| compound | space group | system | method | remark | result |
|---|---|---|---|---|---|
| Hg2SnSiP4 | I-4, no. 82 | - | HSE | - | computed smallest direct gap 1.245 eV; harmonic average of the effective mass of holes over crystal directions 0.232 m₀ |
| Ca2Ir4GaSi3 | P-4m2 | - | SevenNet-l3i5 (machine-learned potential) | - | lowest ω_opt(Γ) (< 0 if imaginary) 49.32 cm⁻¹ |
| Y8Pd | P-62m | - | DFT-LDA | - | density of states N(E) averaged over approximately E_F ± 0.2 eV 1.347 states/eV per atom |
| MgBeCd4S6 | Cm, no. 8 | fixed MgBeHg4S6 cell | HSE | - | mean nearest-neighbour distance 2.348 angstrom; average Cd-site bond length (4 nearest neighbors) 2.560 angstrom |
| Ta2Pt2AlIn | P-4m2, no. 115 | - | GGA-PBEsol | - | compression modulus 184 GPa |
| CdSbAs | P3m1, no. 156 | - | r²SCAN | doubtful | ⟨v_F⟩ 8.235 10⁵ m/s |
| TiW2AlC2 | P6_3/mmc, no. 194 | - | r²SCAN | - | lattice constant a 2.982 angstrom; cell parameter along the c axis 18.86 angstrom; calculated density 10.67 g/cm^3; mean nearest-neighbour distance 2.237 angstrom; distance from titanium to the closest atom in its first coordination shell 2.148 angstrom; longest Ti bond length in the first coordination shell 2.148 angstrom |
| tetragonal dizinc titanate | - | (001)-plane biaxial strain: -1.5% | HSE | - | strain perpendicular to the (001) plane 1.891 % |
| YAg2In2 | I4/mmm, no. 139 | - | HSE | - | formation energy per atom -0.3 eV/atom |
| Bi2Sb4O8BrCl | I4/mmm | - | TASK | - | effective mass of electrons 0.32 m₀ |
| Sn4SSeTe2 | C2/m | - | vdW-DF2 | - | V/N 34 A^3/atom |
| Mg3Y2Co2 | C2/m | +3% biaxial strain in the (010) plane | r²SCAN | - | lattice constant a 10.38 angstrom; lattice parameter b 4.031 angstrom; cell parameter along the c axis 7.128 angstrom; calculated density 4.156 g/cm^3; mean nearest-neighbour distance 2.620 angstrom; distance from yttrium to the closest atom in its first coordination shell 2.858 angstrom |
| Fr4CdP2 | R-3m | - | HSE | - | computed smallest direct gap 1.120 eV; harmonic average of the effective mass of holes over crystal directions 1.069 m₀ |
| Sn6CuTeSe | P-6, no. 174 | - | r²SCAN+SOC | - | density of states N(E) averaged over approximately E_F ± 0.2 eV 0.451 states/eV per atom |
| Pb3SnTe4 | C2/m, no. 12 | +1% biaxial (001) strain at constant perpendicular cell length | GGA-PBEsol | - | computed smallest direct gap 0.445 eV |
| Y4IrO3 | Cmmm, no. 65 | - | optB88-vdW | - | density of states N(E) averaged over approximately E_F ± 0.2 eV 0.586 states/eV per atom |